NiGaSn [F-43m, cubic] | RPA on RPBE's orbitals, for r2SCAN's lowest face | γ_RPA: 1.27 J m⁻²
CdBeTe2 [Pca21, orthorhombic] | a search for surface states (r2SCAN+rVV10) (remark: may differ on a face or cut of like energy) | computed extent of unoccupied surface states into the band gap: 0.00 eV | computed in-gap extent of occupied surface states above the bulk VBM: 0.00 eV | computed energy range of the band gap covered by surface states: 0.00 eV
LiMg8Zn8Si16P31 [P1, triclinic] | LAK | volume: 20.2 Å^3/atom
Zr3O3N2 [Cm] | DFT (r2SCAN) | E_f: -2.90 eV/atom
RhCuAs [Pnma], (100) surface | DFT (r2SCAN) | work function φ: 4.53 eV
CuPN2 [I-42d] | DD-RSH-CAM with spin-orbit coupling | computed smallest vertical gap relative to the band gap Eg, both from DD-RSH-CAM: 0.44 eV
Y5NbWO12 [C2, monoclinic], (10-1) surface plane | DFT (r2SCAN) | surface energy γ: 1.43 J m⁻²
CaYGa4 [P6/mmm], (10-12) surface | DFT (r2SCAN) | surface energy γ: 1.00 J m⁻²